When an In atom (with a share of the trapped electrons; neighbours O at 2.14, 2.23 and 2.27 Å; nearest metal In at 2.88 Å; 3.55 Å from the defect) at interstitial H (charge -1; as a hydroxyl; nearest metals Zn at 2.2 Å, In at 2.4 Å, In at 2.6 Å, Ga at 2.7 Å and Zn at 3.2 Å) in a-In–Ga–Zn–O with cation ratio In:Ga:Zn = 4:1:1 is calculated with LAK ΔSCF on r2SCAN geometries (remark: not checked against measurements; a learned potential made the glass; the structure isn't a minimum in HSE06; metals trap two of the electrons, and in HSE06 such forms are almost never as stable as charge +1; includes a lasting rearrangement of the glass; without the cell's charged background, about 0.2 eV higher per unit of positive charge), the In 3d core-level shift (CLS) from the mean In binding energy in the pristine film is -0.18 eV.